Simulation summary

crystal & space group & system & functional & remark & result \\
\hline
isolated Ir atom dissolved in compacted a-SiO$_2$ & - & charge 0, mean over cells' lowest sites & DD-PBE0 on r2SCAN geometries & not checked against measurements; the glass is a bond-switching model & formation energy with μ_Ir set to the energy of an isolated Ir atom -1.48 eV \\
ZrN & Fm-3m & Os on N's site & PBEsol on r2SCAN geometries & not checked against measurements & Os impurity formation energy, referenced to bulk Os and N$_2$ 8.39 eV \\
additional bismuth atom in the amorphous Ru$_{50}$Ti$_{50}$ matrix & - & relaxed from the largest voids, mean over sites & r²SCAN & not checked against measurements; a learned potential made the glass & solution energy with bulk bismuth as the reference state 1.41 eV \\
additional calcium atom in the amorphous La$_2$O$_3$ matrix & - & charge +2, Fermi level at mid-gap, mean over cells' lowest sites & HSE06 on r2SCAN geometries & not checked against measurements; a learned potential made the glass; the glass settled further in some cells & formation energy with μ_Ca set to the energy of an isolated Ca atom -5.58 eV \\
amorphous-phase InGaZnO$_4$ & - & one N2 molecule, at one cell's lowest site, centred 1.25 Å from the nearest atom of the undisturbed glass, closest contact N to In 2.45 Å & rev-vdW-DF2 on r2SCAN+rVV10 geometries & not checked against measurements; a learned potential made the glass; bonds of the glass change & insertion energy (from the gas phase, negative when bound) 1.41 eV \\
orthorhombic MoN & Pnma & Sn$_{N}$, rich limits set by the pure elements or spontaneous vacancies, ignoring other compounds & PBEsol on r2SCAN geometries & not checked against measurements; the perfect host can distort, which makes this less sure & solution energy of Sn under Mo-rich conditions, relative to bulk Sn 8.01 eV; solution energy of Sn under N-rich conditions, relative to bulk Sn 9.08 eV \\
tetragonal Ta$_4$N$_3$ & I4/mmm & Be$_{i}$, vacancy-ordered rock-salt structure & optB86b-vdW on r2SCAN geometries & not checked against measurements & E$_{sol}$(Be) vs. bulk Be 1.27 eV \\
cubic Rh & Fm$\bar{3}$m & Os$_{Rh}$ & RPBE on r2SCAN geometries & not checked against measurements & E$_{sol}$(Os) vs. bulk Os 0.07 eV \\